Relaxed structures from a DFT study of the etch step *WBr4 + *Br → WBr5(g) (the W is an adatom, and takes Br from the terrace) on W(110) with 0.9 Br per nm² on its terrace

They can include metastable forms and reference structures, such as a clean host or a free molecule. Learned potentials proposed many of the starting structures, and made any amorphous part.

A slab (5 Br and 65 W atoms), relaxed in r2SCAN+rVV10 with the first 32 atoms held:
70
Lattice="10.9511 0 0 -3.6504 10.3248 0 0 0 22.5" pbc="T T F"
W 0.913 1.291 6
W 3.65 1.291 6
W 6.388 1.291 6
W 9.126 1.291 6
W 0 3.872 6
W 2.738 3.872 6
W 5.475 3.872 6
W 8.213 3.872 6
W -0.913 6.453 6
W 1.825 6.453 6
W 4.563 6.453 6
W 7.301 6.453 6
W -1.825 9.034 6
W 0.913 9.034 6
W 3.65 9.034 6
W 6.388 9.034 6
W 0 0 8.235
W 2.738 0 8.235
W 5.476 0 8.235
W 8.213 0 8.235
W -0.913 2.581 8.235
W 1.825 2.581 8.235
W 4.563 2.581 8.235
W 7.301 2.581 8.235
W -1.825 5.162 8.235
W 0.913 5.162 8.235
W 3.65 5.162 8.235
W 6.388 5.162 8.235
W -2.738 7.744 8.235
W 0 7.744 8.235
W 2.738 7.744 8.235
W 5.475 7.744 8.235
W 0.911 1.288 10.48
W 3.659 1.285 10.472
W 6.38 1.306 10.472
W 9.13 1.293 10.475
W -0.006 3.873 10.469
W 2.73 3.859 10.464
W 5.465 3.868 10.466
W 8.214 3.878 10.471
W 1.833 6.432 10.48
W -0.908 6.451 10.493
W 4.562 6.474 10.484
W 7.292 6.459 10.505
W -1.827 9.04 10.462
W 0.91 9.038 10.474
W 3.657 9.049 10.466
W 6.399 9.029 10.488
W 2.702 0.011 12.625
W 8.219 0.013 12.614
W 1.804 2.557 12.6
W 7.305 2.573 12.622
W 10.018 2.577 12.624
W -1.768 5.11 12.65
W 6.418 5.159 12.629
W -0.031 7.801 12.621
W 2.733 7.754 12.643
W 7.292 10.307 12.642
W 5.454 0.038 12.667
W 4.581 2.566 12.693
W 0.904 5.149 12.737
W 3.67 5.133 12.671
W -2.75 7.776 12.684
W 5.429 7.785 12.767
Br 7.936 5.992 14.746
W 3.049 6.381 14.739
Br 1.549 8.698 14.897
Br 4.231 3.964 15.099
Br 0.899 5.216 15.428
Br 5.056 7.76 15.493

A slab (5 Br and 65 W atoms), relaxed in r2SCAN+rVV10 with the first 32 atoms held:
70
Lattice="10.9511 0 0 -3.6504 10.3248 0 0 0 22.5" pbc="T T F"
W 0.913 1.291 6
W 3.65 1.291 6
W 6.388 1.291 6
W 9.126 1.291 6
W 0 3.872 6
W 2.738 3.872 6
W 5.475 3.872 6
W 8.213 3.872 6
W -0.913 6.453 6
W 1.825 6.453 6
W 4.563 6.453 6
W 7.301 6.453 6
W -1.825 9.034 6
W 0.913 9.034 6
W 3.65 9.034 6
W 6.388 9.034 6
W 0 0 8.235
W 2.738 0 8.235
W 5.476 0 8.235
W 8.213 0 8.235
W -0.913 2.581 8.235
W 1.825 2.581 8.235
W 4.563 2.581 8.235
W 7.301 2.581 8.235
W -1.825 5.162 8.235
W 0.913 5.162 8.235
W 3.65 5.162 8.235
W 6.388 5.162 8.235
W -2.738 7.744 8.235
W 0 7.744 8.235
W 2.738 7.744 8.235
W 5.475 7.744 8.235
W 3.658 9.035 10.449
W 0.907 1.291 10.482
W 3.654 1.282 10.459
W 6.387 1.299 10.473
W 9.129 1.295 10.485
W 0.005 3.881 10.468
W 2.731 3.858 10.461
W 5.484 3.865 10.477
W 8.217 3.873 10.482
W -0.906 6.445 10.489
W 1.827 6.436 10.491
W 4.562 6.47 10.487
W 7.292 6.459 10.483
W -1.826 9.028 10.476
W 0.907 9.036 10.479
W 6.39 9.032 10.479
W 2.721 0.03 12.634
W 5.444 0.029 12.642
W -0.894 2.577 12.641
W 1.812 2.567 12.607
W 3.653 5.135 12.641
W -1.828 5.171 12.631
W -2.735 7.744 12.638
W 2.745 7.772 12.647
W -3.607 10.297 12.634
W 4.585 10.315 12.611
W 4.581 2.537 12.66
W 7.29 2.587 12.672
W 6.443 5.111 12.653
W 0.908 5.153 12.744
W -0.042 7.787 12.666
W 5.477 7.762 12.753
W 3.19 6.442 14.725
Br 8.612 1.656 14.762
Br 4.843 4.263 14.893
Br 1.526 8.626 14.896
Br 1.152 5.102 15.452
Br 5.254 7.742 15.462

A slab (5 Br and 65 W atoms), relaxed in r2SCAN+rVV10 with the first 32 atoms held:
70
Lattice="10.9511 0 0 -3.6504 10.3248 0 0 0 22.5" pbc="T T F"
W 0.913 1.291 6
W 3.65 1.291 6
W 6.388 1.291 6
W 9.126 1.291 6
W 0 3.872 6
W 2.738 3.872 6
W 5.475 3.872 6
W 8.213 3.872 6
W -0.913 6.453 6
W 1.825 6.453 6
W 4.563 6.453 6
W 7.301 6.453 6
W -1.825 9.034 6
W 0.913 9.034 6
W 3.65 9.034 6
W 6.388 9.034 6
W 0 0 8.235
W 2.738 0 8.235
W 5.476 0 8.235
W 8.213 0 8.235
W -0.913 2.581 8.235
W 1.825 2.581 8.235
W 4.563 2.581 8.235
W 7.301 2.581 8.235
W -1.825 5.162 8.235
W 0.913 5.162 8.235
W 3.65 5.162 8.235
W 6.388 5.162 8.235
W -2.738 7.744 8.235
W 0 7.744 8.235
W 2.738 7.744 8.235
W 5.475 7.744 8.235
W 0.916 1.284 10.485
W 3.665 1.288 10.47
W 6.378 1.304 10.473
W 9.132 1.29 10.485
W -0.006 3.872 10.47
W 2.725 3.859 10.466
W 5.468 3.873 10.477
W 8.216 3.875 10.468
W -0.906 6.449 10.487
W 1.83 6.429 10.48
W 4.55 6.481 10.48
W 7.278 6.452 10.473
W -1.825 9.03 10.475
W 0.914 9.039 10.483
W 3.66 9.048 10.461
W 6.4 9.03 10.478
W 2.724 0.011 12.649
W 8.226 0.018 12.607
W 10.917 0.02 12.635
W -0.916 2.593 12.635
W 1.805 2.561 12.601
W 7.3 2.593 12.628
W 6.431 5.145 12.604
W 9.129 5.149 12.62
W 0 7.732 12.616
W 5.469 0.028 12.691
W 4.593 2.571 12.691
W 3.645 5.132 12.668
W 5.498 7.744 12.744
W 8.199 7.743 12.65
W 2.742 7.785 12.671
W 0.892 5.166 12.755
W 3.209 6.467 14.741
Br -1.336 8.65 14.755
Br 4.121 3.9 15.078
Br 2.369 9.073 15.075
Br 0.946 5.485 15.438
Br 5.483 7.395 15.435

A molecule (5 Br and 1 W atoms, net moment 1 μB), relaxed in r2SCAN+rVV10:
6
pbc="F F F"
W 0.025 0.024 0.018
Br 1.58 1.712 0.633
Br -0.733 -1.638 1.557
Br 1.851 -1.48 -0.671
Br -0.852 -0.075 -2.204
Br -1.87 1.458 0.668

A slab (5 Br and 65 W atoms), relaxed in r2SCAN+rVV10 with the first 32 atoms held:
70
Lattice="10.9511 0 0 -3.6504 10.3248 0 0 0 22.5" pbc="T T F"
W 0.913 1.291 6
W 3.65 1.291 6
W 6.388 1.291 6
W 9.126 1.291 6
W 0 3.872 6
W 2.738 3.872 6
W 5.475 3.872 6
W 8.213 3.872 6
W -0.913 6.453 6
W 1.825 6.453 6
W 4.563 6.453 6
W 7.301 6.453 6
W -1.825 9.034 6
W 0.913 9.034 6
W 3.65 9.034 6
W 6.388 9.034 6
W 0 0 8.235
W 2.738 0 8.235
W 5.476 0 8.235
W 8.213 0 8.235
W -0.913 2.581 8.235
W 1.825 2.581 8.235
W 4.563 2.581 8.235
W 7.301 2.581 8.235
W -1.825 5.162 8.235
W 0.913 5.162 8.235
W 3.65 5.162 8.235
W 6.388 5.162 8.235
W -2.738 7.744 8.235
W 0 7.744 8.235
W 2.738 7.744 8.235
W 5.475 7.744 8.235
W -0.895 6.45 10.448
W 0.908 1.279 10.47
W 3.63 1.264 10.457
W 6.394 1.287 10.467
W 9.115 1.308 10.471
W 0.001 3.87 10.483
W 2.73 3.858 10.488
W 5.477 3.884 10.477
W 8.209 3.887 10.471
W 1.828 6.437 10.482
W 4.581 6.455 10.493
W 7.317 6.476 10.456
W -1.82 9.029 10.481
W 0.919 9.024 10.481
W 3.65 9.036 10.489
W 6.378 9.045 10.474
W 4.56 2.527 12.63
W 10.025 2.533 12.601
W -1.791 5.154 12.638
W -2.746 7.768 12.598
W -3.643 10.321 12.621
W 2.689 0.04 12.664
W 8.18 0.026 12.676
W 1.833 2.56 12.686
W 7.247 2.582 12.714
W 0.852 5.21 12.661
W 6.403 5.226 12.678
W 0.045 7.736 12.661
W 2.77 7.724 12.655
W 5.527 7.752 12.673
W 1.811 10.315 12.655
W 3.694 5.112 12.766
W 5.284 3.975 14.587
Br 1.927 4.23 14.796
Br 4.211 8.655 14.772
Br 0.324 9.441 14.767
Br 7.919 4.235 14.872
Br 4.828 4.189 17.002

A slab (5 Br and 65 W atoms), relaxed in r2SCAN+rVV10 with the first 32 atoms held:
70
Lattice="10.9511 0 0 -3.6504 10.3248 0 0 0 22.5" pbc="T T F"
W 0.913 1.291 6
W 3.65 1.291 6
W 6.388 1.291 6
W 9.126 1.291 6
W 0 3.872 6
W 2.738 3.872 6
W 5.475 3.872 6
W 8.213 3.872 6
W -0.913 6.453 6
W 1.825 6.453 6
W 4.563 6.453 6
W 7.301 6.453 6
W -1.825 9.034 6
W 0.913 9.034 6
W 3.65 9.034 6
W 6.388 9.034 6
W 0 0 8.235
W 2.738 0 8.235
W 5.476 0 8.235
W 8.213 0 8.235
W -0.913 2.581 8.235
W 1.825 2.581 8.235
W 4.563 2.581 8.235
W 7.301 2.581 8.235
W -1.825 5.162 8.235
W 0.913 5.162 8.235
W 3.65 5.162 8.235
W 6.388 5.162 8.235
W -2.738 7.744 8.235
W 0 7.744 8.235
W 2.738 7.744 8.235
W 5.475 7.744 8.235
W 0.895 1.294 10.475
W 3.648 1.29 10.47
W 6.386 1.29 10.479
W 9.118 1.297 10.485
W 2.716 3.849 10.465
W -0.008 3.87 10.462
W 5.463 3.864 10.484
W 8.204 3.876 10.477
W 1.821 6.442 10.491
W -0.911 6.458 10.479
W 4.56 6.46 10.487
W 7.299 6.465 10.47
W -1.807 9.046 10.453
W 0.931 9.025 10.48
W 3.664 9.031 10.48
W 6.408 9.06 10.453
W 5.478 0.012 12.627
W 1.8 2.605 12.637
W 7.249 2.636 12.64
W 9.112 5.112 12.606
W 5.495 7.814 12.648
W -3.593 10.31 12.623
W -0.895 10.314 12.604
W 8.175 0.048 12.668
W 4.596 2.52 12.685
W 10.018 2.607 12.665
W 3.646 5.128 12.68
W 0.884 5.164 12.658
W 6.35 5.192 12.724
W -2.707 7.744 12.654
W -0.054 7.778 12.671
W 2.791 7.719 12.778
W 4.394 6.65 14.591
Br 9.735 0.881 14.756
Br 3.181 3.202 14.807
Br 1.03 6.809 14.82
Br 7.038 6.857 14.877
Br 3.994 6.848 17.018

A slab (5 Br and 65 W atoms), relaxed in r2SCAN+rVV10 with the first 32 atoms held:
70
Lattice="10.9511 0 0 -3.6504 10.3248 0 0 0 22.5" pbc="T T F"
W 0.913 1.291 6
W 3.65 1.291 6
W 6.388 1.291 6
W 9.126 1.291 6
W 0 3.872 6
W 2.738 3.872 6
W 5.475 3.872 6
W 8.213 3.872 6
W -0.913 6.453 6
W 1.825 6.453 6
W 4.563 6.453 6
W 7.301 6.453 6
W -1.825 9.034 6
W 0.913 9.034 6
W 3.65 9.034 6
W 6.388 9.034 6
W 0 0 8.235
W 2.738 0 8.235
W 5.476 0 8.235
W 8.213 0 8.235
W -0.913 2.581 8.235
W 1.825 2.581 8.235
W 4.563 2.581 8.235
W 7.301 2.581 8.235
W -1.825 5.162 8.235
W 0.913 5.162 8.235
W 3.65 5.162 8.235
W 6.388 5.162 8.235
W -2.738 7.744 8.235
W 0 7.744 8.235
W 2.738 7.744 8.235
W 5.475 7.744 8.235
W 0.932 1.277 10.455
W 3.66 1.283 10.486
W 6.396 1.302 10.455
W 9.132 1.291 10.479
W 0.001 3.866 10.48
W 2.721 3.86 10.458
W 5.458 3.875 10.478
W 8.2 3.881 10.459
W -0.92 6.441 10.454
W 1.823 6.446 10.498
W 4.57 6.448 10.489
W 7.292 6.469 10.478
W -1.815 9.027 10.486
W 0.924 9.026 10.482
W 3.657 9.039 10.498
W 6.394 9.053 10.458
W 2.694 0.031 12.647
W 1.844 2.546 12.645
W 4.605 2.525 12.616
W 7.317 2.569 12.62
W 10.016 2.597 12.595
W -1.808 5.151 12.619
W -2.67 7.723 12.617
W -3.611 10.317 12.645
W 8.175 0.059 12.664
W 6.418 5.141 12.742
W 0.845 5.179 12.664
W 3.651 5.151 12.73
W 0.013 7.727 12.668
W 2.785 7.711 12.706
W 5.487 7.748 12.73
W 1.845 10.319 12.668
W 4.822 6.271 14.637
Br 1.354 8.723 14.736
Br 1.967 4.086 14.774
Br 5.926 9.692 14.776
Br 6.818 4.852 15.382
Br 3.853 6.951 16.807

A slab (5 Br and 65 W atoms), relaxed in r2SCAN+rVV10 with the first 32 atoms held:
70
Lattice="10.9511 0 0 -3.6504 10.3248 0 0 0 22.5" pbc="T T F"
W 0.913 1.291 6
W 3.65 1.291 6
W 6.388 1.291 6
W 9.126 1.291 6
W 0 3.872 6
W 2.738 3.872 6
W 5.475 3.872 6
W 8.213 3.872 6
W -0.913 6.453 6
W 1.825 6.453 6
W 4.563 6.453 6
W 7.301 6.453 6
W -1.825 9.034 6
W 0.913 9.034 6
W 3.65 9.034 6
W 6.388 9.034 6
W 0 0 8.235
W 2.738 0 8.235
W 5.476 0 8.235
W 8.213 0 8.235
W -0.913 2.581 8.235
W 1.825 2.581 8.235
W 4.563 2.581 8.235
W 7.301 2.581 8.235
W -1.825 5.162 8.235
W 0.913 5.162 8.235
W 3.65 5.162 8.235
W 6.388 5.162 8.235
W -2.738 7.744 8.235
W 0 7.744 8.235
W 2.738 7.744 8.235
W 5.475 7.744 8.235
W 0.911 1.286 10.482
W 3.654 1.285 10.474
W 6.384 1.297 10.473
W 9.128 1.295 10.482
W -0.004 3.874 10.475
W 2.728 3.859 10.465
W 5.482 3.87 10.478
W 8.208 3.879 10.474
W -0.904 6.443 10.483
W 1.826 6.446 10.482
W 4.562 6.461 10.482
W 7.292 6.464 10.484
W -1.82 9.027 10.475
W 0.907 9.036 10.478
W 3.661 9.046 10.465
W 6.393 9.032 10.474
W 0.011 -0.001 12.624
W 2.72 0.033 12.638
W 8.221 0.015 12.624
W 7.318 2.548 12.638
W 1.818 2.566 12.626
W 10.027 2.581 12.623
W 3.638 5.138 12.631
W 9.12 5.154 12.629
W -2.732 7.751 12.629
W 2.751 7.768 12.634
W 5.466 0.039 12.669
W 4.573 2.542 12.669
W 0.904 5.144 12.747
W 6.427 5.119 12.663
W -0.038 7.785 12.665
W 5.482 7.763 12.751
W 3.199 6.45 14.825
Br 4.916 4.357 14.861
Br 1.474 8.541 14.863
Br 1.193 4.838 15.272
Br 5.217 8.037 15.284
Br 3.183 6.448 17.418

A slab (5 Br and 65 W atoms), relaxed in r2SCAN+rVV10 with the first 32 atoms held:
70
Lattice="10.9511 0 0 -3.6504 10.3248 0 0 0 22.5" pbc="T T F"
W 0.913 1.291 6
W 3.65 1.291 6
W 6.388 1.291 6
W 9.126 1.291 6
W 0 3.872 6
W 2.738 3.872 6
W 5.475 3.872 6
W 8.213 3.872 6
W -0.913 6.453 6
W 1.825 6.453 6
W 4.563 6.453 6
W 7.301 6.453 6
W -1.825 9.034 6
W 0.913 9.034 6
W 3.65 9.034 6
W 6.388 9.034 6
W 0 0 8.235
W 2.738 0 8.235
W 5.476 0 8.235
W 8.213 0 8.235
W -0.913 2.581 8.235
W 1.825 2.581 8.235
W 4.563 2.581 8.235
W 7.301 2.581 8.235
W -1.825 5.162 8.235
W 0.913 5.162 8.235
W 3.65 5.162 8.235
W 6.388 5.162 8.235
W -2.738 7.744 8.235
W 0 7.744 8.235
W 2.738 7.744 8.235
W 5.475 7.744 8.235
W 0.907 1.286 10.485
W 3.653 1.284 10.467
W 6.393 1.293 10.483
W 9.127 1.302 10.483
W -0.001 3.876 10.478
W 2.729 3.86 10.469
W 5.484 3.868 10.478
W 8.209 3.878 10.482
W -0.902 6.439 10.484
W 1.823 6.442 10.48
W 4.569 6.457 10.481
W 7.3 6.46 10.474
W -1.822 9.027 10.468
W 0.901 9.041 10.47
W 6.384 9.034 10.487
W 3.661 9.054 10.461
W 0.015 -0.001 12.624
W 2.716 0.029 12.634
W 7.33 2.535 12.642
W 1.818 2.572 12.622
W 10.029 2.579 12.635
W 3.645 5.157 12.634
W 9.127 5.155 12.63
W -2.732 7.749 12.627
W 2.731 7.779 12.587
W 5.445 0.04 12.666
W 4.574 2.553 12.67
W 6.43 5.141 12.684
W 5.507 7.73 12.709
W -0.044 7.786 12.656
W 4.555 10.32 12.693
W 0.924 5.145 12.769
Br 4.951 4.299 14.822
W 3.226 6.557 14.788
Br 1.434 8.547 14.844
Br 4.928 8.757 15.014
Br 1.273 4.961 15.347
Br 3.716 6.609 17.297
